Calculated properties

underdense amorphous InGaZnO4 of density 4.75 g/cm³, Zn atom (neighbours O at 1.81, 1.83 and 2.15 Å; nearest metal Ga at 3.22 Å; 4.5 Å from the defect) at an O vacancy (charge +1; the missing O was bonded to 3 In and 1 Ga; nearest metals In at 2.3 Å, Ga at 2.3 Å, In at 2.4 Å, In at 2.5 Å and In at 3.6 Å) / HSE06 on r2SCAN geometries (remark: not checked against measurements; a learned potential made the glass; the isotropic part lacks core polarization; this form is never the stable one in HSE06) / isotropic ⁶⁷Zn hyperfine coupling constant: -6.7 MHz / smallest-magnitude principal value of the ⁶⁷Zn hyperfine tensor: -6.2 MHz / intermediate-magnitude principal component of the zinc-67 hyperfine interaction: -6.8 MHz / ⁶⁷Zn hyperfine tensor eigenvalue of greatest magnitude: -7.2 MHz
non-crystalline In–Ga–Zn oxide with [In]:[Ga]:[Zn] = 1:3:6, Zn atom (neighbours O at 1.87, 1.96 and 1.98 Å; nearest metal Ga at 3.02 Å; 1.94 Å from the defect) with the most spin in its sphere at an O vacancy (charge +1; the missing O was bonded to 1 In, 2 Ga and 1 Zn; nearest metals Ga at 1.7 Å, Zn at 1.9 Å, In at 2.5 Å, Ga at 2.7 Å and Ga at 3.0 Å) / HSE06 on r2SCAN geometries (remark: not checked against measurements; a learned potential made the glass; it may ionize in a larger cell; the isotropic part lacks core polarization; this form is never the stable one in HSE06) / isotropic ⁶⁷Zn hyperfine coupling constant: 237 MHz / smallest-magnitude principal value of the ⁶⁷Zn hyperfine tensor: 229 MHz / intermediate-magnitude principal component of the zinc-67 hyperfine interaction: 230 MHz / ⁶⁷Zn hyperfine tensor eigenvalue of greatest magnitude: 253 MHz